DFT results

* substitutional N at the O site in a-InGaZnO with In:Ga:Zn = 5:1:6, q = 0, N bound to Ga (1.89 Å), Zn (1.91 Å) and Zn (1.98 Å): r²SCAN (remark: a learned potential made the glass) net charge on that N (Bader partitioning) -1.13 e
* nitrogen substituting for oxygen in amorphous indium gallium oxide with In:Ga = 2:1, q = 0, N bound to Ga (1.88 Å), In (2.13 Å) and In (2.21 Å): r²SCAN (remark: a learned potential made the glass) net charge on that N (Bader partitioning) -1.17 e
* nitrogen substituting for oxygen in amorphous indium gallium oxide with In:Ga = 1:1, charge state 0, bond lengths N–Ga 1.88 and 1.89 Å, N–In 2.19 Å: r²SCAN (remark: a learned potential made the glass) net charge on that N (Bader partitioning) -1.17 e
* nitrogen substituting for oxygen in amorphous gallium zinc oxide with Ga:Zn = 5:1, charge state 0, N–Ga bond lengths 1.89, 1.89 and 1.92 Å: r²SCAN (remark: a learned potential made the glass) net charge on that N (Bader partitioning) -1.20 e
* substitutional N at the O site in a-InGaZnO with In:Ga:Zn = 3:2:1, charge 0, with N bonded to Ga at 2.03 Å, In at 2.12 Å, Ga at 2.15 Å, In at 2.19 Å: r²SCAN (remark: a learned potential made the glass) net charge on that N (Bader partitioning) -1.19 e
* nitrogen substituting for oxygen in amorphous indium zinc oxide with In:Zn = 1:3, charge state 0, bond lengths N–Zn 1.91 and 1.94 Å, N–In 2.17 Å: r²SCAN (remark: a learned potential made the glass) net charge on that N (Bader partitioning) -1.12 e
* substitutional N at the O site in a-InGaZnO with In:Ga:Zn = 1:1:2, charge state 0, bond lengths N–Ga 1.86 and 1.91 Å, N–Zn 1.95 Å: r²SCAN (remark: a learned potential made the glass) net charge on that N (Bader partitioning) -1.15 e
* substitutional N at the O site in a-InGaZnO with In:Ga:Zn = 1:4:1, charge 0, with N bonded to Ga at 1.88 Å, Zn at 1.93 Å, In at 2.12 Å: r²SCAN (remark: a learned potential made the glass) net charge on that N (Bader partitioning) -1.11 e
* substitutional N at the O site in a-InGaZnO with In:Ga:Zn = 2:3:1, charge state 0, bond lengths N–Ga 1.86 and 1.92 Å, N–In 2.26 Å: r²SCAN (remark: a learned potential made the glass) net charge on that N (Bader partitioning) -1.16 e
* substitutional N at the O site in a-InGaZnO with In:Ga:Zn = 4:1:1, charge state 0, N–In bond lengths 2.12, 2.17 and 2.27 Å: r²SCAN (remark: a learned potential made the glass) net charge on that N (Bader partitioning) -1.09 e
* substitutional N at the O site in a-InGaZnO with In:Ga:Zn = 2:1:3, q = 0, N bound to Ga (1.84 Å), Zn (1.89 Å) and Zn (1.95 Å): r²SCAN (remark: a learned potential made the glass) net charge on that N (Bader partitioning) -1.13 e
* N on O's site in amorphous InGaZnO4 (cooled at 3 K/ps), charge 0, with N bonded to Zn at 1.99 Å, In at 2.09 Å, In at 2.10 Å: r²SCAN (remark: a learned potential made the glass) net charge on that N (Bader partitioning) -1.09 e
* nitrogen substituting for oxygen in amorphous indium zinc oxide with In:Zn = 1:2, charge 0, with N bonded to Zn at 1.92 Å, Zn at 2.01 Å, Zn at 2.14 Å, In at 2.26 Å: r²SCAN (remark: a learned potential made the glass) net charge on that N (Bader partitioning) -1.19 e
* N on O's site in amorphous In-Ga oxide (In:Ga = 3:1), charge 0, with N bonded to In at 2.17 Å, In at 2.23 Å, In at 2.35 Å: r²SCAN (remark: a learned potential made the glass) net charge on that N (Bader partitioning) -1.16 e
* substitutional N at the O site in a-InGaZnO with In:Ga:Zn = 2:1:1, charge 0, with N bonded to Ga at 1.86 Å, Zn at 1.87 Å, In at 2.12 Å: r²SCAN (remark: a learned potential made the glass) net charge on that N (Bader partitioning) -1.17 e
* nitrogen substituting for oxygen in amorphous indium gallium oxide with In:Ga = 1:5, charge 0, with N bonded to Ga at 1.92 Å, Ga at 2.00 Å, Ga at 2.03 Å, In at 2.62 Å: r²SCAN (remark: a learned potential made the glass) net charge on that N (Bader partitioning) -1.26 e